First-principles data

With r2SCAN+rVV10, we obtain for orthorhombic TiNb2SnH2 (#40) a magnetic moment of 0.00 μ_B/atom.
Calculations on a crystal of BP with silicon doping of 10^18.54 per cm³, thermally annealed at 700 °C following 1100 °C growth at anion share 0 under hydrogen at 10^−1 bar with our DFT code (r2SCAN) yield a log₁₀ of the valence-band hole concentration in cm⁻³ of 18.28, an acceptor energy level of 0.0762 eV, a log10 dopant solubility [cm^-3] of 19.48 and a dopant supersaturation of -0.447 eV.
With r2SCAN+rVV10, we obtain for WTc2Ge (Fm-3m) a density of 13.07 g/cm3, a ΔE vs. competing phases of -16 meV per atom, an E_coh of 6.55 eV atom⁻¹ and a density of states at the Fermi energy of 0.28 per eV per atom.
Calculations on Gd2O2Se (P-3m1) with r2SCAN yield an E_f of -3.34 eV atom⁻¹.
Calculations on rhombohedral Sc2PCl2 (#166) with vdW-DF3-opt2 yield a density of 3.06 g/cm3, a ΔE vs. competing phases of -53 meV per atom and a density of states at the Fermi energy of 0.29 per eV per atom.
With r2SCAN, we obtain for hexagonal KAu5 (#191) a magnetic moment of 0.00 μ_B/atom.
Calculations on orthorhombic Th3CN2 (010) (#71) with PBE yield a surface energy per unit area of 1.35 J m⁻².
With VASP (PBEsol with hybrid band edges), we obtain for GaN with 12% AlN, doped with 10^16.5 cm⁻³ Mg, grown at 1000 °C with anion share 1 and 10^0 bar of hydrogen, annealed at 1000 °C (remark: hydrogen from H2 or its compound with the anion, whichever gives it the lower chemical potential) an acceptor energy level of 0.612 eV.
Calculations on orthorhombic RaNi12B6 (#36) with r2SCAN yield a calculated band gap E_g of 0.00 eV.
Calculations on a 20 µm thick 2H-BAs layer with a doping concentration of 3 × 10¹⁵ cm⁻³ with PBEsol yield a ΔE vs. binaries of 5.1 meV per atom.
Calculations on tetragonal MgAl2Te4 (#82) with r2SCAN+rVV10 yield an E_f of -0.69 eV atom⁻¹.
With PBEsol, we obtain for rhombohedral ScAlF6 (#148) a cell volume per atom of 13.8 Å^3/atom.
With r2SCAN, we obtain for orthorhombic LiVO2(OH)2 (#43) a self-trapping energy E_ST for electrons of 1.49 eV, an energy of the self-trapped electron level below the conduction band edge of 3.10 eV and an energy level below the CBM of an electron self-trapped on V of 3.10 eV.
With r2SCAN+rVV10, we obtain for monoclinic Zr2TeO6 (#15) a density of 5.92 g/cm3 and an E_coh of 6.21 eV atom⁻¹.
With r2SCAN, we obtain for orthorhombic W2C (#60) a cell volume per atom of 12.4 Å^3/atom.
Calculations on tetragonal ThCo2GeAs (#107) with r2SCAN yield a cell volume per atom of 16.6 Å^3/atom.